{"formula": "cubic yttrium sesquioxide", "case": "oxygen–yttrium divacancy, charge 0, spin 1/2, on the Y site with 6 O at a mean 2.28 Å, about C1 symmetry, nucleus: Y with 6 O at 2.19 to 2.32 Å, 2.28 Å from the atom with the most spin", "xc": "r²SCAN on HSE06 geometries", "remark": "this charge is never the stable one; the isotropic part lacks core polarization", "isotropic hyperfine constant a of yttrium-89 [MHz]": 8.02, "anisotropic ⁸⁹Y hyperfine parameter b (A∥ = a + 2b) [MHz]": 0.20}